{"formula": "BeZnGe2As4", "sg": "I-4", "case": "(100) surface, 8.3 Å film", "xc": "DFT-HSE06", "theoretical energy gap [eV]": 0.94}
{"formula": "La4Cu2O(100) surface", "sg": "I4/mmm", "case": "d_slab = 7.4 Å", "xc": "DFT-HSE06", "theoretical energy gap [eV]": 0.00}
{"formula": "WMoSn", "sg": "I4/mmm", "xc": "DFT-PBEsol", "theoretical energy gap [eV]": 0.00}
{"formula": "La4GeP2", "sg": "Cmcm", "xc": "DFT-HSE06", "theoretical energy gap [eV]": 0.00}
{"formula": "SrCaZnN2", "sg": "I4mm", "xc": "AM05", "theoretical energy gap [eV]": 0.84}
{"formula": "lithium zinc germanate (Li2ZnGeO4)", "sg": "Pmn2_1", "case": "(010) facet, d_slab = 11.0 Å", "xc": "DFT-HSE06", "theoretical energy gap [eV]": 5.08}
{"formula": "HfTaGe(100) surface", "sg": "P4/nmm", "case": "d_slab = 9.5 Å", "xc": "HISS+SOC", "theoretical energy gap [eV]": 0.00}
{"formula": "AgZn4", "sg": "C2/m", "xc": "HSE12s", "theoretical energy gap [eV]": 0.00}
{"formula": "Nb2V3W3", "sg": "Cmmm", "xc": "DFT-HSE06", "theoretical energy gap [eV]": 0.00}
{"formula": "Rh3CoGa4(110) surface", "sg": "P4/mmm", "case": "d_slab = 8.4 Å", "xc": "DFT-r2SCAN", "theoretical energy gap [eV]": 0.00}
{"formula": "Hg5S2Te3(100) surface", "sg": "I-4m2", "case": "d_slab = 4.4 Å", "xc": "DFT-HSE06", "remark": "doubtful: the cells may differ in a second way, such as a distortion that only some of them made, so their differences needn't come from the stated change", "theoretical energy gap [eV]": 1.58}
{"formula": "OsOF3", "sg": "Cmcm", "case": "sheet, 2 layers", "xc": "HSE06+D3(BJ)", "theoretical energy gap [eV]": 0.00}
{"formula": "zinc tin phosphide (ZnSnP2)", "sg": "Fdd2", "xc": "DFT-r2SCAN", "theoretical energy gap [eV]": 1.27, "measured": "ZnSnP2 (chalcopyrite, I-42d): band gap = 1.45 eV (300 K, direct, undoped)"}
{"formula": "SrTeO4", "sg": "P2/c", "case": "(010) surface, 18.1 Å film", "xc": "r2SCAN+rVV10", "theoretical energy gap [eV]": 2.58}
{"formula": "Nb2CSSe", "sg": "P3m1", "xc": "HSE06+D3(BJ)", "theoretical energy gap [eV]": 0.00}
{"formula": "Bi4S3OTe2", "sg": "C222", "xc": "DFT-r2SCAN", "theoretical energy gap [eV]": 0.00}